MACE-MPA-0 (machine-learned potential) gives trigonal TaFeAgO6 (P312) a B0 of 97 GPa.
DFT (PBEsol) predicts that orthorhombic MgPd3 (Pmmn) has a D(E) averaged from about 0.2 eV below to about 0.2 eV above EF of 0.775 states/eV per atom.
SevenNet-l3i5 (machine-learned potential) predicts that tetragonal CrRuFe2 (P4/mmm) (+2.4% uniaxial strain along [110], other dimensions held) has a strain energy Es of 8.388 meV atom⁻¹ and a uniaxial stress σ (positive in tension) of 9.053 GPa.
DFT (PBEsol) gives monoclinic Y3CoC4 (C2/m) an E_f of -0.33 eV/atom.
PET-OMat-S (machine-learned potential) gives tetragonal Al4MnCu (P4/mmm) an E_f of -0.19 eV/atom.
r2SCAN meta-GGA gives trigonal TiRuPt2Si5 (P3m1) an average volume per atom of 15.9 Å³/atom.
MACE-MPA-0 (machine-learned potential) gives BeZnO2 (I-42d) a C44 of 114.1 GPa, a Poisson's ratio (Voigt–Reuss–Hill average) of 0.287, a longitudinal sound velocity vl (polycrystalline) of 7.376 km/s, a S-wave velocity of the polycrystalline material of 4.034 km/s and a Debye characteristic temperature from elastic data of 636.0 K.
LC-ωPBE gives tetragonal PbSnS3 (P4/mbm) a calculated band gap of 4.66 eV. When PbSnS3 (orthorhombic, Pnma) is measured, the band gap is 1.05 eV.